DFT results

(100) tetragonal LaScP surface (#139), thickness t = 4.2 Å; DFT-HSE06; D(E) averaged from about 0.2 eV below to about 0.2 eV above EF: 1.067 states/eV per atom
hexagonal La3Pd2CuAl3 (#189); DFT-PBEsol; D(E) averaged from about 0.2 eV below to about 0.2 eV above EF: 0.568 states/eV per atom; Voigt–Reuss–Hill shear modulus: 37.09 GPa; polycrystalline Young's modulus (Hill): 97.01 GPa; C11: 112.5 GPa; C12: 56.32 GPa; C13: 69.95 GPa
(100) tetragonal Sc5SiTe4 surface (#87), thickness t = 18.2 Å; DFT (LDA); D(E) averaged from about 0.2 eV below to about 0.2 eV above EF: 0.566 states/eV per atom
BaRuRhP2 (I-4m2), (100) surface, 5.9 Å film; DFT-r2SCAN; D(E) averaged from about 0.2 eV below to about 0.2 eV above EF: 0.679 states/eV per atom